DFT results

Q: What does DFT-PBE give for Ca2TiFeO6 [P4/mmm] (remark: doubtful: it includes the strain energy of another functional's geometry)?
A: The energy of formation is -2.51 eV/atom.